Simulation summary

Task: estimate the PET-OMAD-S (machine-learned potential) result for rhombohedral Ti$_{2}$Pt$_{2}$GePb (space group R3m).
Answer: shear modulus (VRH average) 54.73 GPa, modulus of elasticity (Hill average) 145.8 GPa, elastic stiffness c11 221.6 GPa, elastic stiffness c12 108.5 GPa, elastic stiffness c13 101.9 GPa and elastic stiffness c33 230.1 GPa

Q: What does PET-OMat-S (machine-learned potential) give for rhombohedral NiCoIn$_{2}$Sb$_{2}$ (space group R3m)?
A: The bulk modulus B is 87 GPa.

Task: estimate the HSE06 result for monoclinic SnInIBr$_{2}$ (space group C2/m).
Answer: volume per atom 40.7 Å^3/atom

Q: What does TASK give for rhombohedral AuCa$_{2}$P (space group R3m)?
A: The conduction-band effective mass is 0.51 mₑ.

Q: What does LDA give for monoclinic cadmium stannate (space group C2/m)?
A: The calculated energy gap is 0.61 eV.

Task: estimate the r²SCAN result for monoclinic Sc$_{3}$YO$_{8}$ (space group Cm) (-0.8% (010) biaxial strain).
Answer: static dielectric constant 12.6

Task: estimate the GGA-PBEsol result for CaAgSi3 (space group I4mm) (remark: without LO-TO splitting).
Answer: maximum zone-center phonon frequency (no LO-TO splitting) 374 1/cm

Q: What does r2SCAN+SOC give for orthorhombic In$_{4}$PAsSb$_{2}$ (space group Amm2)?
A: The volume per atom is 31.0 Å^3/atom.

Task: estimate the WC result for tetragonal Ru$_{2}$LaSb$_{2}$ (space group I4/mmm).
Answer: ΔE$_{f}$ -0.42 eV atom⁻¹

Q: What does MACE-MPA-0 (machine-learned potential) give for monoclinic Mg$_{4}$GeTe$_{3}$S$_{2}$ (space group Cm)?
A: The minimum optical phonon frequency ω$_{min}$ at the Γ point (imaginary modes negative) is -104.7 1/cm.

Q: What does GGA-PBEsol give for rhombohedral Ga$_{2}$Zn$_{6}$Ca$_{3}$Sr (space group R3m)?
A: The volume per atom is 19.8 Å^3/atom.

Task: estimate the HSE12 result for rhombohedral potassium hexafluoroosmate(V) (space group R-3m).
Answer: harmonic average of the effective mass of holes over crystal directions 5.809 mₑ, shear modulus (VRH average) 4.13 GPa, modulus of elasticity (Hill average) 11.36 GPa, elastic stiffness c11 23.40 GPa, elastic stiffness c12 17.41 GPa and elastic stiffness c13 7.99 GPa

Task: estimate the GGA-PBEsol result for tetragonal NbZrCB (space group P4/mmm).
Answer: density ρ 6.964 g/cm^3, mean NN distance 2.300 Å, a-axis length 3.276 Å, cell length c 4.599 Å and average B-site bond length (6 nearest neighbors) 2.311 Å

Q: What does r²SCAN give for rhombohedral Zn$_{4}$CdS$_{4}$Se (space group R3m)?
A: The minimum optical phonon frequency ω$_{min}$ at the Γ point (imaginary modes negative) is 33.03 1/cm.

Task: estimate the r²SCAN result for BaSrPd2Ga2Sn4 (space group Amm2).
Answer: density ρ 7.050 g/cm^3, mean NN distance 2.765 Å, a-axis length 6.679 Å, lattice parameter b 6.684 Å, cell length c 11.10 Å and average Pd-site bond length (5 nearest neighbors) 2.653 Å

Q: What does HSE06 give for monoclinic Cu$_{3}$Ni$_{2}$ (space group C2/m)?
A: The calculated energy gap is 0.00 eV.